{"compound": "amorphous oxide of In and Zn in the atomic ratio 5:1", "system": "H atom (neighbours In at 1.94 Å (which has 5 O), In at 1.99 Å (5 O); nearest O at 2.60 and 2.74 Å) at interstitial H (charge -1; as H on metal; nearest metals In at 1.9 Å, In at 2.0 Å, In at 2.9 Å, In at 3.1 Å and In at 3.3 Å)", "method": "LAK on r2SCAN geometries", "remark": "such values missed their lab check, which had only other elements; a learned potential made the glass; usually not the lowest form at this charge; includes a lasting rearrangement of the glass", "C_Q (e²qQ/h) of ²H [MHz]": 0.046, "asymmetry ηQ of the quadrupole coupling tensor": 0.30}
{"compound": "amorphous oxide of Ga and Zn in the atomic ratio 5:1", "system": "H atom (neighbours Ga at 1.69 Å (which has 4 O), Ga at 1.87 Å (3 O); nearest O at 2.54 and 2.59 Å) at an O vacancy holding two H (charge 0; as two H on metals; the missing O was bonded to 2 Ga and 1 Zn; nearest metals Ga at 1.7 Å, Ga at 1.9 Å, Zn at 2.0 Å, Ga at 3.0 Å and Ga at 3.2 Å)", "method": "r2SCAN", "remark": "such values missed their lab check, which had only other elements; a learned potential made the glass", "C_Q (e²qQ/h) of ²H [MHz]": 0.057, "asymmetry ηQ of the quadrupole coupling tensor": 0.20}
{"compound": "amorphous oxide of Ga and Zn in the atomic ratio 2:1", "system": "H atom (neighbours Ga at 1.72 Å (which has 4 O), Zn at 1.73 Å (3 O); nearest O at 2.58 and 2.60 Å; H at 2.18 Å) at an O vacancy holding two H (charge 0; as two H on metals; the missing O was bonded to 2 Ga and 1 Zn; nearest metals Ga at 1.7 Å, Zn at 1.8 Å, Ga at 2.1 Å, Ga at 3.0 Å and Ga at 3.3 Å)", "method": "HSE06 on r2SCAN geometries", "remark": "such values missed their lab check, which had only other elements; a learned potential made the glass", "C_Q (e²qQ/h) of ²H [MHz]": 0.055, "asymmetry ηQ of the quadrupole coupling tensor": 0.38}
{"compound": "amorphous Ga-Zn oxide (Ga:Zn = 1:5)", "system": "H atom (of a hydroxyl; nearest O at 0.983 and 1.89 Å; its O has Zn at 1.95 Å (which has 4 O), Zn at 2.00 Å (4 O)) at interstitial H (charge +1; as a hydroxyl; nearest metals Zn at 2.4 Å, Zn at 2.6 Å, Zn at 3.1 Å, Ga at 3.1 Å and Zn at 3.1 Å)", "method": "LAK on r2SCAN geometries", "remark": "such values missed their lab check, which had only other elements; a learned potential made the glass", "C_Q (e²qQ/h) of ²H [MHz]": 0.240, "asymmetry ηQ of the quadrupole coupling tensor": 0.09}
{"compound": "amorphous mixed oxide of indium, gallium and zinc in the atomic proportions 1:4:1", "system": "H atom (neighbours Ga at 1.68 Å (which has 4 O), Zn at 1.86 Å (4 O); nearest O at 2.44 and 2.47 Å) at interstitial H (charge -1; as H on metal; nearest metals Ga at 1.7 Å, Zn at 1.9 Å, Zn at 2.6 Å, Ga at 3.1 Å and Ga at 3.3 Å)", "method": "HSE06 on r2SCAN geometries", "remark": "such values missed their lab check, which had only other elements; a learned potential made the glass; usually not the lowest form at this charge", "C_Q (e²qQ/h) of ²H [MHz]": 0.043, "asymmetry ηQ of the quadrupole coupling tensor": 0.55}
{"compound": "amorphous oxide of In and Ga in the atomic ratio 2:1", "system": "H atom (of a hydroxyl; nearest O at 0.971 and 2.42 Å; its O has In at 2.22 Å (which has 5 O), Ga at 2.22 Å (6 O), In at 2.43 Å (6 O)) at interstitial H (charge +1; as a hydroxyl; nearest metals In at 2.6 Å, Ga at 2.6 Å, In at 2.7 Å, In at 2.8 Å and In at 3.5 Å)", "method": "LAK on r2SCAN geometries", "remark": "such values missed their lab check, which had only other elements; a learned potential made the glass", "C_Q (e²qQ/h) of ²H [MHz]": 0.287, "asymmetry ηQ of the quadrupole coupling tensor": 0.01}
{"compound": "amorphous In₂O₃", "system": "H atom (neighbours In at 1.79 Å (which has 5 O); nearest O at 2.58 and 2.81 Å; H at 2.29 Å) at an O vacancy holding two H (charge 0; as two H on metals; the missing O was bonded to 3 In; nearest metals In at 2.2 Å, In at 2.3 Å, In at 2.4 Å, In at 3.2 Å and In at 3.2 Å)", "method": "HSE06 on r2SCAN geometries", "remark": "such values missed their lab check, which had only other elements; a learned potential made the glass", "C_Q (e²qQ/h) of ²H [MHz]": 0.053, "asymmetry ηQ of the quadrupole coupling tensor": 0.17}
{"compound": "amorphous In-Ga oxide (In:Ga = 1:5)", "system": "H atom (neighbours Ga at 1.62 Å (which has 3 O), Ga at 1.86 Å (3 O); nearest O at 2.53 and 2.63 Å) at an O vacancy holding two H (charge +2; as one H on metal and a hydroxyl; the missing O was bonded to 1 In and 2 Ga; nearest metals Ga at 1.8 Å, Ga at 1.9 Å, In at 2.5 Å, Ga at 3.2 Å and Ga at 3.6 Å)", "method": "r2SCAN", "remark": "such values missed their lab check, which had only other elements; a learned potential made the glass", "C_Q (e²qQ/h) of ²H [MHz]": 0.075, "asymmetry ηQ of the quadrupole coupling tensor": 0.25}
{"compound": "amorphous mixed oxide of indium, gallium and zinc in the atomic proportions 3:2:1", "system": "H atom (neighbours Ga at 1.67 Å (which has 4 O), Zn at 1.69 Å (3 O); nearest O at 2.32 and 2.42 Å) at interstitial H (charge -1; as H on metal; nearest metals Ga at 1.7 Å, Zn at 1.7 Å, Ga at 2.4 Å, In at 2.9 Å and In at 2.9 Å)", "method": "HSE06 on r2SCAN geometries", "remark": "such values missed their lab check, which had only other elements; a learned potential made the glass; usually not the lowest form at this charge", "C_Q (e²qQ/h) of ²H [MHz]": 0.057, "asymmetry ηQ of the quadrupole coupling tensor": 0.76}
{"compound": "amorphous InGaZnO4 (cooled at 3 K/ps)", "system": "H atom (of a hydroxyl; nearest O at 0.974 and 2.02 Å; its O has Zn at 2.10 Å (which has 4 O), In at 2.17 Å (5 O), In at 2.65 Å (6 O)) at interstitial H (charge +1; as a hydroxyl; nearest metals Ga at 2.4 Å, Zn at 2.5 Å, In at 2.6 Å, In at 3.1 Å and Zn at 3.1 Å)", "method": "LAK on r2SCAN geometries", "remark": "such values missed their lab check, which had only other elements; a learned potential made the glass", "C_Q (e²qQ/h) of ²H [MHz]": 0.272, "asymmetry ηQ of the quadrupole coupling tensor": 0.03}
{"compound": "amorphous oxide of In and Zn in the atomic ratio 1:2", "system": "H atom (of a hydroxyl; nearest O at 0.965 and 2.73 Å; its O has Zn at 2.05 Å (which has 4 O), In at 2.14 Å (5 O)) at interstitial H (charge -1; as a hydroxyl; nearest metals Zn at 2.7 Å, In at 2.7 Å, Zn at 2.8 Å, Zn at 3.1 Å and Zn at 3.1 Å)", "method": "HSE06 on r2SCAN geometries", "remark": "such values missed their lab check, which had only other elements; a learned potential made the glass; it may ionize in a larger cell; metals trap two of the electrons, and in HSE06 such forms are almost never as stable as charge +1; includes a lasting rearrangement of the glass", "C_Q (e²qQ/h) of ²H [MHz]": 0.312, "asymmetry ηQ of the quadrupole coupling tensor": 0.05}
{"compound": "amorphous Ga2O3", "system": "H atom (neighbours Ga at 1.54 Å (which has 3 O); nearest O at 2.32 and 2.71 Å) at interstitial H (charge -1; as H on metal; nearest metals Ga at 1.5 Å, Ga at 2.6 Å, Ga at 3.4 Å, Ga at 3.4 Å and Ga at 3.5 Å)", "method": "HSE06 on r2SCAN geometries", "remark": "such values missed their lab check, which had only other elements; a learned potential made the glass; usually not the lowest form at this charge", "C_Q (e²qQ/h) of ²H [MHz]": 0.077, "asymmetry ηQ of the quadrupole coupling tensor": 0.05}
{"compound": "amorphous Ga-Zn oxide (Ga:Zn = 1:1)", "system": "H atom (neighbours Ga at 1.65 Å (which has 3 O), Zn at 1.78 Å (3 O); nearest O at 2.78 and 2.88 Å) at an O vacancy holding one H (charge +1; as H on metal; the missing O was bonded to 2 Ga and 1 Zn; nearest metals Zn at 1.9 Å, Ga at 2.0 Å, Ga at 3.1 Å, Zn at 3.3 Å and Zn at 3.5 Å)", "method": "LAK on r2SCAN geometries", "remark": "such values missed their lab check, which had only other elements; a learned potential made the glass", "C_Q (e²qQ/h) of ²H [MHz]": 0.074, "asymmetry ηQ of the quadrupole coupling tensor": 0.23}
{"compound": "amorphous mixed oxide of indium, gallium and zinc in the atomic proportions 5:1:3", "system": "H atom (neighbours In at 1.80 Å (which has 4 O), In at 1.93 Å (5 O); nearest O at 2.55 and 2.72 Å) at interstitial H (charge -1; as H on metal; nearest metals In at 1.8 Å, In at 1.9 Å, Zn at 2.8 Å, Ga at 2.9 Å and Zn at 3.2 Å)", "method": "LAK on r2SCAN geometries", "remark": "such values missed their lab check, which had only other elements; a learned potential made the glass; usually not the lowest form at this charge", "C_Q (e²qQ/h) of ²H [MHz]": 0.072, "asymmetry ηQ of the quadrupole coupling tensor": 0.18}
{"compound": "amorphous oxide of In and Ga in the atomic ratio 3:1", "system": "H atom (neighbours In at 1.84 Å (which has 5 O), In at 2.31 Å (6 O); nearest O at 2.32 and 2.36 Å) at interstitial H (charge -1; as H on metal; nearest metals In at 1.8 Å, In at 2.3 Å, Ga at 2.4 Å, Ga at 2.6 Å and Ga at 2.9 Å)", "method": "LAK on r2SCAN geometries", "remark": "such values missed their lab check, which had only other elements; a learned potential made the glass; it may ionize in a larger cell; usually not the lowest form at this charge", "C_Q (e²qQ/h) of ²H [MHz]": 0.041, "asymmetry ηQ of the quadrupole coupling tensor": 0.40}
{"compound": "amorphous oxide of In and Zn in the atomic ratio 2:1", "system": "H atom (neighbours In at 1.88 Å (which has 4 O), In at 1.95 Å (5 O); nearest O at 2.62 and 2.66 Å) at an O vacancy holding one H (charge +1; as H on metal; the missing O was bonded to 3 In; nearest metals In at 2.1 Å, In at 2.2 Å, In at 2.5 Å, Zn at 3.1 Å and Zn at 3.1 Å)", "method": "r2SCAN", "remark": "such values missed their lab check, which had only other elements; a learned potential made the glass", "C_Q (e²qQ/h) of ²H [MHz]": 0.039, "asymmetry ηQ of the quadrupole coupling tensor": 0.77}
{"compound": "amorphous In-Ga-Zn oxide (In:Ga:Zn = 2:1:1)", "system": "H atom (neighbours In at 1.79 Å (which has 4 O), Zn at 1.88 Å (3 O); nearest O at 2.38 and 2.39 Å) at an O vacancy holding one H (charge -1; as H on metal; the missing O was bonded to 1 In, 2 Ga and 1 Zn; nearest metals Ga at 1.6 Å, Ga at 1.6 Å, Zn at 2.1 Å, In at 2.1 Å and In at 3.7 Å)", "method": "HSE06 on r2SCAN geometries", "remark": "such values missed their lab check, which had only other elements; a learned potential made the glass; it may ionize in a larger cell; metals trap two of the electrons, and in HSE06 such forms are almost never as stable as charge +1", "C_Q (e²qQ/h) of ²H [MHz]": 0.071, "asymmetry ηQ of the quadrupole coupling tensor": 0.09}
{"compound": "amorphous mixed oxide of indium, gallium and zinc in the atomic proportions 3:1:1", "system": "H atom (neighbours In at 1.89 Å (which has 5 O), In at 2.20 Å (5 O); nearest O at 2.53 and 2.66 Å) at interstitial H (charge -1; as H on metal; nearest metals In at 1.9 Å, In at 2.2 Å, Ga at 2.8 Å, Zn at 2.9 Å and In at 2.9 Å)", "method": "HSE06 on r2SCAN geometries", "remark": "such values missed their lab check, which had only other elements; a learned potential made the glass; usually not the lowest form at this charge", "C_Q (e²qQ/h) of ²H [MHz]": 0.032, "asymmetry ηQ of the quadrupole coupling tensor": 0.52}
{"compound": "amorphous oxide of Ga and Zn in the atomic ratio 1:2", "system": "H atom (neighbours Ga at 1.58 Å (which has 3 O), Zn at 2.12 Å (3 O); nearest O at 2.56 and 2.56 Å) at an O vacancy holding one H (charge +1; as H on metal; the missing O was bonded to 1 Ga and 3 Zn; nearest metals Ga at 1.7 Å, Zn at 2.2 Å, Zn at 2.3 Å, Zn at 2.6 Å and Zn at 3.4 Å)", "method": "r2SCAN", "remark": "such values missed their lab check, which had only other elements; a learned potential made the glass", "C_Q (e²qQ/h) of ²H [MHz]": 0.070, "asymmetry ηQ of the quadrupole coupling tensor": 0.14}
{"compound": "amorphous mixed oxide of indium, gallium and zinc in the atomic proportions 1:2:1", "system": "H atom (neighbours Ga at 1.60 Å (which has 4 O), Zn at 2.09 Å (4 O); nearest O at 2.38 and 2.47 Å) at interstitial H (charge -1; as H on metal; nearest metals Ga at 1.6 Å, Zn at 2.1 Å, In at 2.8 Å, Zn at 3.0 Å and Zn at 3.2 Å)", "method": "HSE06 on r2SCAN geometries", "remark": "such values missed their lab check, which had only other elements; a learned potential made the glass; usually not the lowest form at this charge", "C_Q (e²qQ/h) of ²H [MHz]": 0.064, "asymmetry ηQ of the quadrupole coupling tensor": 0.28}
{"compound": "amorphous oxide of In and Zn in the atomic ratio 1:3", "system": "H atom (neighbours Zn at 1.75 Å (which has 3 O), Zn at 1.78 Å (3 O), Zn at 2.18 Å (3 O); nearest O at 2.90 and 2.92 Å) at an O vacancy holding one H (charge +1; as H on metal; the missing O was bonded to 4 Zn; nearest metals Zn at 1.9 Å, Zn at 2.0 Å, Zn at 2.1 Å, Zn at 2.7 Å and Zn at 3.4 Å)", "method": "LAK on r2SCAN geometries", "remark": "such values missed their lab check, which had only other elements; a learned potential made the glass; the sign means little, as η is near 1", "C_Q (e²qQ/h) of ²H [MHz]": 0.033, "asymmetry ηQ of the quadrupole coupling tensor": 0.91}
{"compound": "amorphous mixed oxide of indium, gallium and zinc in the atomic proportions 1:3:6", "system": "H atom (of a hydroxyl; nearest O at 0.982 and 1.95 Å; its O has Zn at 2.03 Å (which has 5 O), Zn at 2.19 Å (4 O), In at 2.28 Å (6 O)) at an O vacancy holding two H (charge +2; as one H on metal and a hydroxyl; the missing O was bonded to 2 Ga and 1 Zn; nearest metals Ga at 1.8 Å, Ga at 1.9 Å, Zn at 2.6 Å, Zn at 3.2 Å and Ga at 3.4 Å)", "method": "LAK on r2SCAN geometries", "remark": "such values missed their lab check, which had only other elements; a learned potential made the glass", "C_Q (e²qQ/h) of ²H [MHz]": 0.244, "asymmetry ηQ of the quadrupole coupling tensor": 0.03}
{"compound": "amorphous oxide of In and Zn in the atomic ratio 1:1", "system": "H atom (neighbours Zn at 1.65 Å (which has 3 O), In at 1.97 Å (5 O); nearest O at 2.69 and 2.82 Å) at an O vacancy holding one H (charge +1; as H on metal; the missing O was bonded to 3 In and 1 Zn; nearest metals Zn at 1.8 Å, In at 2.2 Å, In at 2.3 Å, In at 2.8 Å and In at 2.9 Å)", "method": "LAK on r2SCAN geometries", "remark": "such values missed their lab check, which had only other elements; a learned potential made the glass", "C_Q (e²qQ/h) of ²H [MHz]": 0.045, "asymmetry ηQ of the quadrupole coupling tensor": 0.83}
{"compound": "amorphous mixed oxide of indium, gallium and zinc in the atomic proportions 2:3:1", "system": "H atom (neighbours Ga at 1.51 Å (which has 3 O); nearest O at 2.34 and 2.48 Å) at an O vacancy holding one H (charge -1; as H on metal; the missing O was bonded to 2 In and 2 Ga; nearest metals In at 1.6 Å, In at 2.1 Å, Ga at 2.2 Å, Ga at 2.3 Å and Zn at 3.4 Å)", "method": "HSE06 on r2SCAN geometries", "remark": "such values missed their lab check, which had only other elements; a learned potential made the glass; metals trap two of the electrons, and in HSE06 such forms are almost never as stable as charge +1", "C_Q (e²qQ/h) of ²H [MHz]": 0.088, "asymmetry ηQ of the quadrupole coupling tensor": 0.03}